| Crystal | Space group | Theory | V/N [Å³ per atom] |
|---|---|---|---|
| MnCo$_8$ | I4/mmm | SevenNet-l3i5 (machine-learned potential) | 10.9 |